First-principles data

Task: estimate the rev-vdW-DF2 result for the reaction Ru(C2H5)Cp(CO)2* + O* → Ru(C2H4)Cp(CO)2* + OH* on Ru(10-15) precovered with 5.9 O per nm² (1.69 nm² cell) (remark: the layer rearranges into a higher form than its reference, and a lower one may exist; the search may have missed a lower arrangement of the layer).
Answer: C–H distance in the transition state, breaking bond 1.39 Å, TS H···O distance (bond formation) 1.25 Å, ν‡ (magnitude of the imaginary frequency, fixed slab) 1627 1/cm, net adsorbate charge at the transition state from Bader analysis -1.51 e and zero-point energy contribution to the forward activation barrier -0.23 eV